DFT results

Within r2SCAN+rVV10//rev-vdW-DF2, CH2CHCC adsorbed on Al/Ir-terminated IrAl(110) (remark: the same calculation in rev-vdW-DF2 missed its lab check) is found to have a formation energy relative to CH₄(g) and H₂(g) of 5.55 eV.

An O atom (bonded to 3 In and 1 Zn at 1.97 to 2.29 Å) in indium zinc oxide (amorphous, 5 In per 1 Zn) (defect-free, quenched sample 2) was studied in r2SCAN (remark: such values missed their lab check; a learned potential made the glass), where its nuclear quadrupole coupling constant C_Q of ¹⁷O equals 1.98 MHz and its quadrupole asymmetry parameter η equals 0.52.

the dissociation of adsorbed Ti(NH)Cl₃ into adsorbed TiNCl₃ and H on the N/Ti-terminated TiN(100) surface was studied in RPBE//rev-vdW-DF2, where its activation energy (Ea) relative to the adsorbed reactant state equals 1.63 eV.

OH⁻-mediated Si–Ge bond scission in the SiGe model cluster SiH₂(GeH₃)-GeH₃ in water (3 further explicit waters, etchant at 1 mol/L, an alternative to the lowest path found, direct path with no adduct) was studied in DLPNO-CCSD(T)/CBS//B3LYP-D4 plus ωB97M-V/SMD solvation (remark: this method missed its lab check; ωB97M-V's barriers for Ge and SiGe are far above those from measured etch rates), where its Δ‡G at 25 °C (greatest increase from the reactants or any preceding local minimum) equals 68.5 kJ/mol.